Simulation summary

Task: estimate the r2SCAN+rVV10 with HSE06 band edges result for a substitutional Mn impurity at the Ge site in Ge$_4$Se$_3$S (P$\bar{1}$, #2) (an ordered alloy, on the 2i site with 1 S + 2 Se neighbours at a mean 2.53 Å, in the growth that favours it most, with chemical potentials relative to the elements of -1.8 eV for Mn and 0 eV for Ge) (remark: the defect may not keep this charge in a larger cell; not checked against measurements).
Answer: charge-state +1 formation energy (E$_F$ at the VB maximum) 0.98 eV and charge-state -1 formation energy (E$_F$ at the VB maximum) 2.40 eV

Q: What does r2SCAN with HSE06 band edges give for a substitutional Ag impurity at the La site in cubic La$_2$O$_3$ (on the 24d site with 6 O neighbours at a mean 2.45 Å, in the growth that favours it most, with chemical potentials relative to the elements of 0 eV for Ag and -7.53 eV for La) (remark: an unsure finite-size correction; not checked against measurements)?
A: The charge-state -4 formation energy (E$_F$ at the VB maximum) is 15.59 eV.

Task: estimate the r2SCAN with HSE06 band edges result for interstitial Pt in GaAl3P4 (P-43m) (an ordered alloy, in the growth that favours it most, with chemical potentials relative to the elements of -1.29 eV for Pt) (remark: a lower state may be missing; the defect may not keep this charge in a larger cell; not checked against measurements).
Answer: charge-state -1 formation energy (E$_F$ at the VB maximum) 5.17 eV and charge-state -2 formation energy (E$_F$ at the VB maximum) 7.85 eV

Q: What does r2SCAN with HSE06 band edges + a polaron self-interaction correction give for a substitutional K impurity at the Al site in InAl$_3$As$_4$ (P$\bar{4}$3m, #215) (an ordered alloy, in the growth that favours it most, with chemical potentials relative to the elements of -1.18 eV for K and -1.1 eV for Al) (remark: not converged with the cell's size; not checked against measurements)?
A: The charge-state -1 formation energy (E$_F$ at the VB maximum) is 4.26 eV and the midgap formation energy is 3.19 eV.